When tetragonal intermetallic MoRhPt₂Al₄ (P4mm) is calculated with optB86b-vdW, the density of states N(E) averaged over approximately EF ± 0.2 eV is 0.603 states/eV per atom. When tetragonal ScIrSi₃ (scandium iridium silicide) (I4mm) is calculated with hybrid DFT (HSE06), the density of states N(E) averaged over approximately EF ± 0.2 eV is 0.213 states/eV per atom, the G_VRH is 48.61 GPa, the E_VRH is 131.2 GPa, the elastic stiffness coefficient c11 is 194.8 GPa, the elastic stiffness coefficient c12 is 98.35 GPa and the elastic stiffness coefficient c13 is 117.2 GPa. When MgLaNi2P2 (P-3m1) (-1% biaxial strain in the (11-20) plane) is calculated with DFT (r2SCAN), the atomic volume is 15.8 Å^3/atom. We ran HISS+SOC on Mo2Al3 (Fdd2) and found that its density of states N(E) averaged over approximately EF ± 0.2 eV is 0.392 states/eV per atom.